{"formula": "AlZn2NS2", "sg": "Cmc2_1", "xc": "DFT-PBEsol", "average electron effective mass [m0]": 0.21}
{"formula": "GeSeTe", "case": "two-dimensional (2D) nanosheet", "xc": "MS2", "remark": "doubtful", "work function [eV]": 5.15}